With r2SCAN+rVV10, we obtain for substitutional As on the N site at the 180° domain wall lying in the (10-10) plane of wurtzite AlN (zigzag IDB*, defect charge 0 e, 1 defect/93 Å² of domain wall) a shortest As bond length at the most stable site at the domain wall of 2.22 Å, a net atomic charge of As from Bader analysis, most stable site at the DW of -2.31 e, a minimum As bond length in the lower-energy domain of 2.22 Å and an AIM charge of As (Bader partitioning) in the domain of lowest energy of -2.31 e.
With r2SCAN+rVV10, we obtain for substitutional As on the N site at the 180° domain wall lying in the (21-30) plane of wurtzite GaN (IDB*-type boundary kinked every 2½ cells, advancing by displacement of its kinks, defect in the 0 charge state, 87 Å² of wall per defect) a shortest As bond length at the most stable site at the domain wall of 2.25 Å, a net atomic charge of As from Bader analysis, most stable site at the DW of -1.03 e, a minimum As bond length in the lower-energy domain of 2.25 Å and an AIM charge of As (Bader partitioning) in the domain of lowest energy of -1.03 e.